AlRh2Ge2 (space group #164) by DFT (r2SCAN) -> cell volume per atom 15.6 A^3/atom
Bi2Rb2O5 (space group #123) by r²SCAN, for the best-conducting or the mean polarisation -> photon energy at which the interband ε2 reaches 1 for the best-conducting or the mean polarization 1.45 eV, lowest plasmon energy for the electric field along the most conductive direction or averaged over directions 2.20 eV
Zr3Sc7Si6 (space group #189) by DFT (r2SCAN) -> computed energy band gap 0.00 eV
SrLi2GeO4 (space group #121) by DFT (r2SCAN) -> cell volume per atom 11.7 A^3/atom
PtK2As2 (space group #63), temperature: 300 by Boltzmann equation in PET-OMAD, on a structure that the potential relaxed and DFT didn't -> fractional contribution of the wave-like channel to κph at T = 300 K from the BTE using a machine-learning potential (MLP) 15 %, Γ_4ph/Γ_total of heat-carrying modes (300 K, BTE, ML potential) 11 %, phonon MFP at 50% of cumulative κL at 300 K from the Boltzmann transport equation with an MLIP 9.3 nm
VLi5O2F4 (space group #164) by r²SCAN+U -> cell volume per atom 8.4 A^3/atom
BiK (space group #51) by r²SCAN, for the best-conducting or the mean polarisation (remark: above a zero of ε1 at 0.86 eV that is too damped to count) -> lowest plasmon energy for the electric field along the most conductive direction or averaged over directions 3.64 eV
Cu3CsTe3 (space group #223) by r²SCAN+rVV10 -> computed energy band gap 0.00 eV
PdNiAc2 (space group #38) by DFT (PBEsol) -> Allen–Dynes logarithmic average frequency 7.7 meV, clean-limit London penetration depth 49 nm, clean-limit coherence length 3371 nm, λ × mean-squared phonon energy 33 meV²
Sn3TeSe5 (space group #157) by a fit to the RPA's screening (on r²SCAN's bands) -> inverse screening length 1.20 Å⁻¹
Rb2OsRe2O12 (space group I41/a) by DFT (r2SCAN) -> ε(0) 4.3
AgCs3Ge4 (space group #115) by DFT (r2SCAN) -> E_f -0.22 eV per atom